Calculated properties

[PET-OMAD-S (machine-learned potential)] CuAg3La4 (P4/mmm): V/N = 26 Å3/atom
[DFT (PBEsol)] Ga5N2As2Sb (Cm): V/N = 18 Å3/atom
[HSE06+D3] ordered MoS0.5Se1.5 (Pmc21): V/N = 20 Å3/atom
[DFT (r2SCAN)] HgZnMg2F4 (P2/m): V/N = 16 Å3/atom
[SevenNet-0 (machine-learned potential)] Mo3As (Pm-3n): V/N = 15 Å3/atom
[DFT (r2SCAN)] Ba2Cu2O3 (P-1): V/N = 21 Å3/atom
[PET-OMAD-S (machine-learned potential)] InAuMgCa (Cmc21): V/N = 23 Å3/atom
[DFT (r2SCAN)] PtK2Sb2 (Cmcm): V/N = 33 Å3/atom
[DFT (r2SCAN)] Co2Fe3Mn (Cmmm): V/N = 12 Å3/atom
[DFT (r2SCAN)] ordered PuSb0.25P0.75 (Pm-3m): V/N = 25 Å3/atom
[SevenNet-l3i5 (machine-learned potential)] AuLa (Pnma): V/N = 28 Å3/atom
[DFT (PBEsol)] CuTi6Te2 (P-62m): V/N = 17 Å3/atom
[vdW-DF-cx] BaPtO3 (barium platinate) (C2/m): V/N = 15 Å3/atom
[DFT (r2SCAN)] Al2Mo3CrV6 (I4mm): V/N = 14 Å3/atom
[DFT (PBEsol)] Al6NiCu3Co2 (Pm): V/N = 12 Å3/atom
[WC] Ag4AuSn (C2/m): V/N = 18 Å3/atom
[PET-OMat-S (machine-learned potential)] SnIn3Ag4Au2 (Amm2): V/N = 21 Å3/atom
[hybrid DFT (HSE06)] MgHgSe2 (Cm): V/N = 28 Å3/atom
[DFT (r2SCAN)] pseudobrookite-type TiGa2O5: V/N = 11 Å3/atom
[MACE-MPA-0 (machine-learned potential)] ThBaSb2 (R-3m): V/N = 38 Å3/atom
[r2SCAN+D3(BJ)] ordered PtSe1.5Te0.5 (Pm): V/N = 22 Å3/atom
[hybrid DFT (HSE06)] Pb3Mg2S3Se2 (R-3m): V/N = 24 Å3/atom
[PET-OMat-S (machine-learned potential)] Pd2Y7S2 (Imm2): V/N = 25 Å3/atom
[DFT (PBEsol)] Ta2LaGe2C (P4/mmm): V/N = 18 Å3/atom
[DFT (r2SCAN)] SrMgZnGe2 (I-4m2): V/N = 22 Å3/atom
[hybrid DFT (HSE06)] GaAl2In2Sc2N7 (Cm): V/N = 11 Å3/atom
[AM05] Ga6N2As3Sb (Pmm2): V/N = 19 Å3/atom
[hybrid DFT (HSE06)] Ba4SrCa3Bi4 (I-42m): V/N = 41 Å3/atom
[MACE-MPA-0 (machine-learned potential)] Co4Ca4SiGeN2 (C2/m): V/N = 17 Å3/atom
[DFT (r2SCAN)] Al2Hg2AuAg3Sc8 (Cm): V/N = 20 Å3/atom
[rev-vdW-DF2] GaAlMg2Te2Se3 (C2/m): V/N = 26 Å3/atom
[DFT (r2SCAN)] CaMg5Ga2 (Immm): V/N = 23 Å3/atom